Simulation summary

PET-OMat-S (machine-learned potential) run on CaLaRhPd (C2) finished: maximum phonon frequency at Γ (simulation cell) = 181.4 cm⁻¹